Simulation summary

RuCoAl (Cmcm), (001) surface, 6.4 Å film
functional: DFT-PBEsol
density of states N(E) averaged over approximately E$_F$ ± 0.2 eV: 1.270 states/eV per atom
spin polarisation near the Fermi level: -26.26 %
max. atomic spin moment m$_s$: 1.620 Bohr magnetons

TiMnGa$_2$ (Pmmm)
functional: DFT-PBEsol
density of states N(E) averaged over approximately E$_F$ ± 0.2 eV: 0.715 states/eV per atom
avg. Fermi velocity v$_F$: 3.204 10⁵ m/s
spin polarisation near the Fermi level: 14.48 %
max. atomic spin moment m$_s$: 2.372 Bohr magnetons

In, (110) film, about 13 Å thick
functional: DFT (LDA)
density of states N(E) averaged over approximately E$_F$ ± 0.2 eV: 0.575 states/eV per atom

LaCoSi (P4/nmm)
functional: DFT-PBE
density of states N(E) averaged over approximately E$_F$ ± 0.2 eV: 0.524 states/eV per atom
spin polarisation near the Fermi level: 36.41 %
max. atomic spin moment m$_s$: 0.400 Bohr magnetons

InGaNAs (P3m1)
functional: DFT (LDA)
density of states N(E) averaged over approximately E$_F$ ± 0.2 eV: 0.116 states/eV per atom

NbGe$_2$ (niobium digermanide) (I4/mmm), (001) face, slab thickness = 4.2 Å
functional: DFT-PBEsol
density of states N(E) averaged over approximately E$_F$ ± 0.2 eV: 0.708 states/eV per atom

MoOSe (001) surface (P2$_1$3), slab thickness = 11.1 Å
functional: DFT-PBE
remark: doubtful: the cells may differ in a second way, such as a distortion that only some of them made, so their differences needn't come from the stated change
density of states N(E) averaged over approximately E$_F$ ± 0.2 eV: 0.385 states/eV per atom

AuCoAs2 (P-3m1)
functional: DFT-r2SCAN
density of states N(E) averaged over approximately E$_F$ ± 0.2 eV: 0.674 states/eV per atom
avg. Fermi velocity v$_F$: 4.038 10⁵ m/s

rock-salt HfN (Fm-3m), (001) surface, 11.3 Å film
functional: DFT-PBE
density of states N(E) averaged over approximately E$_F$ ± 0.2 eV: 0.307 states/eV per atom

fcc palladium
functional: DFT-PBE
density of states N(E) averaged over approximately E$_F$ ± 0.2 eV: 2.128 states/eV per atom
avg. Fermi velocity v$_F$: 2.930 10⁵ m/s

B2 NiAl (Pm-3m), (110) surface, 6.1 Å film
functional: DFT-PBE
density of states N(E) averaged over approximately E$_F$ ± 0.2 eV: 0.555 states/eV per atom

PdPtGeSi (Pmn21)
functional: PW91
density of states N(E) averaged over approximately E$_F$ ± 0.2 eV: 0.255 states/eV per atom

SrZrTe6 (Amm2), sheet, 2 layers
functional: DFT-PBE
density of states N(E) averaged over approximately E$_F$ ± 0.2 eV: 0.345 states/eV per atom

ordered Sn$_{0.25}$Si$_{0.25}$Ge$_{0.5}$ (P3m1)
functional: DFT-r2SCAN
density of states N(E) averaged over approximately E$_F$ ± 0.2 eV: 0.025 states/eV per atom

hcp Ru (P63/mmc), (0001) surface, 4.2 Å film
functional: DFT-PBE
density of states N(E) averaged over approximately E$_F$ ± 0.2 eV: 1.438 states/eV per atom

NaPb (110) surface (P4/mmm), slab thickness = 7.1 Å
functional: DFT-PBE
density of states N(E) averaged over approximately E$_F$ ± 0.2 eV: 0.669 states/eV per atom

W2MoTaN4 (P3m1)
functional: DFT-PBE
density of states N(E) averaged over approximately E$_F$ ± 0.2 eV: 0.324 states/eV per atom

L12 MgAg3 (Pm-3m)
functional: DFT-PBEsol
density of states N(E) averaged over approximately E$_F$ ± 0.2 eV: 0.283 states/eV per atom
avg. Fermi velocity v$_F$: 12.68 10⁵ m/s

NbW2 (Cmmm)
functional: RPBE
density of states N(E) averaged over approximately E$_F$ ± 0.2 eV: 0.451 states/eV per atom

VNbO4 (I41md), (110) surface, 7.0 Å film
functional: DFT-PBEsol
density of states N(E) averaged over approximately E$_F$ ± 0.2 eV: 0.504 states/eV per atom
spin polarisation near the Fermi level: 85.56 %
max. atomic spin moment m$_s$: 1.008 Bohr magnetons

L12 CoPd$_3$ (111) surface, slab thickness = 8.9 Å
functional: LDA (VWN)
remark: doubtful
density of states N(E) averaged over approximately E$_F$ ± 0.2 eV: 1.749 states/eV per atom

CaBe$_2$Ge$_2$ (P4/nmm)
functional: DFT (LDA)
density of states N(E) averaged over approximately E$_F$ ± 0.2 eV: 0.159 states/eV per atom

ScNbGa$_2$Sb$_2$ (010) surface (Amm2), slab thickness = 7.9 Å
functional: DFT-PBE
remark: doubtful
density of states N(E) averaged over approximately E$_F$ ± 0.2 eV: 0.705 states/eV per atom

YBr (yttrium monobromide) (P$\bar{3}$m1), nanosheet, 2 ML
functional: r2SCAN+SOC
density of states N(E) averaged over approximately E$_F$ ± 0.2 eV: 1.381 states/eV per atom